First-principles data

At the PBEsol level, AsCd2Sb3Sn2 (C2) (uniaxial strain ∥ [100]: +3%, transverse dimensions constant) shows a lowest Γ-point phonon frequency excluding acoustic modes (imaginary reported as negative) of 36.36 cm-1. At the WC level, N2STi2 (I4/mmm) (fixed Hf2N2S cell) shows a lowest Γ-point phonon frequency excluding acoustic modes (imaginary reported as negative) of -148.4 cm-1.